First-principles data

crystal, space group, method, result
Zn6S5Te, Cm, PBEsol, ΔEf -0.7 eV per atom
tetragonal magnesium mercury zinc selenide MgHgZn₂Se₄, P4̄m2, PBEsol, average electron effective mass 0.08 m_e